Calculated properties

NbIr3 [Pm-3m], Al substituting for Nb, 1 in 8 by HSE06 -> density of electronic states g(E) within roughly 0.4 eV on either side of the Fermi level 0.276 states/eV per atom